DFT results

With r²SCAN+rVV10, we obtain for PtHfSe₃Te (Pm, monoclinic) (remark: doubtful: it includes the strain energy of another functional's geometry) an E_form of -0.8 eV atom⁻¹.
With GFN1-xTB (tight binding), we obtain for Ga₄InAs₂P₃ (P1, triclinic) a bulk modulus K of 67 GPa.
Calculations on selenium on the phosphorus site in AlInPSb (R3m, rhombohedral) (1 in 7) with PBEsol yield an a of 4.261 Å, a unit cell dimension c of 20.99 Å, an avg. dopant–NN distance (4 neighbors) of 2.715 Å and a change in average atomic volume of 1.867 %.
With PBEsol, we obtain for In substituting for Si in Li2Si (R-3m) (1 in 8) a density of electronic states g(E) within roughly 0.4 eV on either side of the Fermi level of 0.197 states/eV per atom.
Calculations on KH₂N(100) surface (P4₂/ncm, tetragonal) (5.0 Å film) with PET-OMat-S+D3(BJ) (machine-learned potential) yield a surface energy γ of 0.2 J/m².
Calculations on indium on the zinc site (site 2 of 2) in 4H-ZnS (P6₃mc, hexagonal) (6.25% In) with PBEsol (remark: doubtful: the moment doesn't fit the electron count, so bands are partly filled on this k-mesh) yield a total spin moment m_s of the cell of 0.666 μ_B and a maximum local spin moment of 0.114 μ_B.
Calculations on Pd₂Si(101̄0) surface (P6̄2m, hexagonal) (22.4 Å film) with PET-MAD-S 1.6 (machine-learned potential) yield a surface energy γ of 1.6 J/m².
Calculations on a neutral C vacancy in Nb3CN2 (P-6m2) (24-atom cell, from the pure elements) with AM05 (remark: doubtful: it includes the strain energy of another functional's geometry) yield an E_form of 2.0 eV.
With PBEsol, we obtain for a neutral rubidium vacancy in vacancy-ordered double perovskite WRb₂Cl₆ (36-atom cell) (remark: doubtful) a density of electronic states g(E) within roughly 0.4 eV on either side of the Fermi level of 0.733 states/eV per atom.
Calculations on a (10-10) film of NbN (about 8 Å thick, with Ta for the outermost Nb) with rev-vdW-DF2 yield a density of electronic states g(E) within roughly 0.2 eV on either side of the Fermi level of 0.477 states/eV per atom.
Calculations on a neutral cadmium vacancy (next to 3 As, 3 Cd and 1 P) in Cd₂MgPAs (P3m1, trigonal) (30-atom cell, from the pure elements) with WC (remark: doubtful: it includes the strain energy of another functional's geometry) yield an E_form of 1.1 eV.
With PBE, we obtain for the (112̄0) surface of silver subfluoride (Ag₂F) (P3̄m1, trigonal) (5.9 Å film) (remark: doubtful: it includes the strain energy of another functional's geometry) a surface energy γ of 0.6 J/m².